At the DFT-PBE level, GeSi2O6 (I-42m) shows a density of 2.12 g/cm³, an energy above competing phases of 22 meV/atom and a cohesive energy of 5.88 eV/atom.
At the r2SCAN+U+rVV10 level, MnMoBr5 (C2/m) shows a density of 4.30 g/cm³ and an energy above competing phases of 55 meV/atom.
At the r2SCAN+U level, Fe6O(PO4)4(OH)2·H2O (C2) shows a density of 3.61 g/cm³ and an energy above competing phases of 14 meV/atom. Experiment gives Fe3(PO4)2(OH)2 (barbosalite, P21/c) a density of 3.6 g/cm³ (natural mineral, minor Mn).
At the DFT-r2SCAN level, SrSmIr (Pbcm) shows a density of 8.07 g/cm³, an energy above competing phases of -2 meV/atom and a states at Fermi level of 0.31 per eV per atom.
At the DFT-r2SCAN level, Zr6RhSb2 (P-62m) shows a density of 7.57 g/cm³, an energy above competing phases of -38 meV/atom, a cohesive energy of 5.70 eV/atom and a states at Fermi level of 0.62 per eV per atom.
At the DFT-PBE level, KNa5O3 (C2/m) shows a density of 2.26 g/cm³, an energy above competing phases of 26 meV/atom and a cohesive energy of 2.88 eV/atom.
At the DFT-PBE level, ZnSnAs2 (zinc tin diarsenide) (Pna21) shows a density of 5.28 g/cm³, an energy above competing phases of 13 meV/atom, a cohesive energy of 2.73 eV/atom and a states at Fermi level of 0.002 per eV per atom. Experimentally, ZnSnAs2 (I-42d) has a density of 5.53 g/cm³ (298 K, pycnometry).
At the DFT-PBE level, NaTlSe2 (I-42d) (no spin) shows a density of 4.78 g/cm³ and a cohesive energy of 2.65 eV/atom.
At the DFT-r2SCAN level, Fe6ZnInH2 (P4/mmm) shows a density of 8.08 g/cm³, an energy above competing phases of 44 meV/atom, a cohesive energy of 3.62 eV/atom and a states at Fermi level of 0.33 per eV per atom.
At the DFT-r2SCAN level, Th2Au2Sn (Cmmm) shows a density of 13.01 g/cm³, an energy above competing phases of -9 meV/atom, a cohesive energy of 5.14 eV/atom and a states at Fermi level of 0.53 per eV per atom.
At the DFT-PBE level, ZrBH (R-3m) shows a density of 5.88 g/cm³, an energy above competing phases of 9 meV/atom, a cohesive energy of 5.69 eV/atom and a states at Fermi level of 0.13 per eV per atom.
At the DFT-r2SCAN level, LiZnVO4 (lithium zinc vanadate) (Pc) shows a density of 3.44 g/cm³, an energy above competing phases of 39 meV/atom and a cohesive energy of 5.01 eV/atom. Experiment gives LiZnVO4 (spinel, Fd-3m) a density of 4.34 g/cm³ (high-pressure spinel form, X-ray density).
At the DFT-r2SCAN level, Cs3NbO2(O2)2 (C2) shows a density of 4.41 g/cm³, an energy above competing phases of 24 meV/atom and a cohesive energy of 4.41 eV/atom.
At the optB86b-vdW level, K2PdS2 (Immm) shows a density of 3.48 g/cm³ and an energy above competing phases of -79 meV/atom.
At the DFT-PBE level, FeTa3O6 (P63/mcm) shows a density of 9.63 g/cm³, an energy above competing phases of 327 meV/atom, a cohesive energy of 6.90 eV/atom and a states at Fermi level of 0.60 per eV per atom.
According to r2SCAN+rVV10, La2IrBr2 (P-3m1) has a density of 6.76 g/cm³, an energy above competing phases of 78 meV/atom, a cohesive energy of 5.36 eV/atom and a states at Fermi level of 0.62 per eV per atom.
At the DFT-r2SCAN level, Zr2BiTe (P-6m2) shows a density of 8.51 g/cm³, an energy above competing phases of 108 meV/atom, a cohesive energy of 4.63 eV/atom and a states at Fermi level of 0.75 per eV per atom.
According to DFT-r2SCAN, LuNi4In (F-43m) has a density of 10.51 g/cm³, a cohesive energy of 4.61 eV/atom and a states at Fermi level of 0.77 per eV per atom.
At the DFT-r2SCAN level, Ca2Cd3GeP2 (P63/mmc) shows a density of 4.93 g/cm³, a cohesive energy of 2.88 eV/atom and a states at Fermi level of 0.034 per eV per atom.
At the r2SCAN+D4 level, LiAuCl2 (R-3m) shows a density of 5.45 g/cm³ and an energy above competing phases of 24 meV/atom.
At the r2SCAN+U level, Li2FeGaO4 (Pc) shows a density of 3.86 g/cm³.
According to DFT-r2SCAN, MnH2 (manganese(II) hydride) (P42/mnm) has a density of 4.25 g/cm³, an energy above competing phases of 44 meV/atom, a cohesive energy of 2.63 eV/atom and a states at Fermi level of 0.36 per eV per atom.
At the DFT-r2SCAN level, LiSnS2 (R-3m) shows a density of 4.05 g/cm³, an energy above competing phases of 97 meV/atom, a cohesive energy of 3.50 eV/atom and a states at Fermi level of 0.35 per eV per atom.
According to r2SCAN+U+rVV10, SrLaFeO4 (I4mm) has a density of 6.10 g/cm³ and an energy above competing phases of -10 meV/atom.
At the r2SCAN+rVV10 level, CoZrSe2I2 (P-3m1) shows a density of 5.60 g/cm³ and a cohesive energy of 4.11 eV/atom.
According to r2SCAN+rVV10, Sr2ZnP2 (Pmmn) has a density of 4.03 g/cm³, an energy above competing phases of -52 meV/atom and a cohesive energy of 3.65 eV/atom.
At the DFT-PBE level, Cs2CrI6 (Fm-3m) shows a density of 4.49 g/cm³, an energy above competing phases of 53 meV/atom, a cohesive energy of 2.36 eV/atom and a states at Fermi level of 1.35 per eV per atom.
At the DFT-r2SCAN level, Ca2ZrBe4Si2 (P-3m1) (no spin) shows a density of 2.82 g/cm³, a cohesive energy of 4.06 eV/atom and a states at Fermi level of 0.42 per eV per atom.
According to r2SCAN+rVV10, K3Cu3AlF12 (R-3m) has a density of 2.80 g/cm³, an energy above competing phases of 416 meV/atom and a cohesive energy of 3.88 eV/atom.
At the DFT-PBE level, ZrRu2S4 (Fd-3m) shows a density of 5.28 g/cm³ and a cohesive energy of 5.12 eV/atom.
According to DFT-PBE, I (elemental iodine) (Cmce) has a density of 4.09 g/cm³, an energy above competing phases of 0 meV/atom and a cohesive energy of 1.31 eV/atom. Experiment gives I (I2 molecular solid, Cmce) a density of 4.93 g/cm³ (298 K). Experiment gives I (orthorhombic, Cmce) a cohesive energy of 1.11 eV per atom.
According to DFT-r2SCAN, Ba4Cu2HgZnO8 (I4/mmm) has a density of 6.85 g/cm³, an energy above competing phases of 129 meV/atom and a cohesive energy of 4.35 eV/atom.